Simulation summary

[HSE06] Pt3Cu7 [C2/m, no. 12], (010) surface plane, 3.7-Å-thick slab (remark: doubtful: it includes the strain energy of another functional's geometry): surface energy per unit area = 1.59 J/m2
[optB88-vdW] Zr2Ti4NbN7 [R-3m, no. 166] (remark: doubtful: it includes the strain energy of another functional's geometry): heat of formation = -1.80 eV atom⁻¹
[PBEsol] MgLa3In12 [P4/mmm, no. 123], Sr_La defect (site 1 of 2), 1/6 substitution: density of states N(E) averaged over approximately EF ± 0.4 eV = 0.460 states/eV per atom
[PBEsol] ZrTa3C4 [Pmmm, no. 47], Hf_Zr defect, 1/4 substitution: density of states N(E) averaged over approximately EF ± 0.4 eV = 0.314 states/eV per atom
[r2SCAN+SOC] Nb6RuAu [Pm-3, no. 200]: density of states N(E) averaged over approximately EF ± 0.4 eV = 0.764 states/eV per atom
[HSE06] Rb2Te5 [C2/m, no. 12], neutral Rb_i defect, 28-atom cell, Rb-rich growth conditions (remark: doubtful: it includes the strain energy of another functional's geometry): formation enthalpy = 0.12 eV
[HSE06] CuPbAsO4 [P-1], (001) surface, 15.0 Å film: valence band maximum below the vacuum level = 7.21 eV
[MACE-MPA-0 (machine-learned potential)] Rb4O8ICl3 [Imm2, no. 44]: atomic volume = 22.3 A^3/atom